[rev-vdW-DF2] Sr2Pd4ZnSi3 in P-4m2, Sb substituting for Si (4-fold site), 1 in 12: mean density of states in a window of roughly ±0.4 eV centred on E_F = 0.493 states/eV per atom
[HSE12s] Hf6O in R-3, neutral H interstitial, 28-atom cell: mean density of states in a window of roughly ±0.4 eV centred on E_F = 0.412 states/eV per atom